According to r²SCAN+rVV10, orthorhombic arsenic has a density of states within about 0.2 eV of the Fermi level of 0.014 states/eV per atom.
At the DFT-PBEsol level, the neutral tin vacancy (V_Sn) in Pb2SnSe3 (#164) (calculated in a cell of 24 atoms) shows a mean outward shift of the defect site's first shell of neighbours of -0.005 Å and a largest shift of a host atom of 0.112 Å.